At the DFT-HSE06 level, the point defect In_Ge (site 3 of 4) in ordered Ge0.7Si0.3 (#119) (1 out of 21) shows a substitution energy of 1.1 eV.
According to DFT-PBEsol, the point defect P_O in Ba3SiO (#74) (1 out of 6) has a substitution energy of 4.6 eV.
At the SCAN+rVV10 level, the point defect Ge_P in ZrAgPO5 (#15) (1 out of 4) (remark: doubtful: it includes the strain energy of another functional's geometry) shows a substitution energy of 4.0 eV.
At the DFT-HSE06 level, F substituting for N (next to 2 Ta, 3 Ti and 1 Zr) in ZrTi2TaN4 (P2/m) (1 in 16) shows a substitution energy of -0.3 eV.
At the MACE-MPA-0 (machine-learned potential) level, the point defect S_Cl in K4HClBr2 (#10) (1 out of 4) shows a substitution energy of 1.8 eV.
At the DFT-r2SCAN level, the point defect Hf_Ca in Pt3RhCa2Si4 (#21) (1 out of 6) shows a substitution energy of 0.8 eV.
At the r²SCAN+D3(BJ) level, Cl substituting for S (site 4 of 7) in Hf3TaS7Se (P3m1) (1 in 28) shows a substitution energy of -0.7 eV.
According to PET-OMat-S (machine-learned potential), the point defect Ti_Ta (site 1 of 2) in MoTa2HfC3 (#160) (1 out of 8) has a substitution energy of -0.6 eV.